DFT results

When the point defect O_N in Mo3Zn2N (P4132) (1 in every 4 substituted) is calculated with GAM (remark: doubtful), the substitutional energy is -0.6 eV.